Computed values

We ran PBEsol on a thin (110)-oriented layer of Al3CuFe2 (around 8 angstroms thick, outermost copper swapped out for gold) and found that its density of electronic states g(E) within roughly 0.2 eV on either side of the Fermi level is 0.734 states/eV per atom, its spin polarization near the Fermi level is -33.06 % and its largest single-site spin moment (m_max) is 1.813 μ_B.
We ran PBEsol on Zn4Pd2Pt3 (P-3m1, trigonal) and found that its formation energy per atom is -0.49 eV atom⁻¹.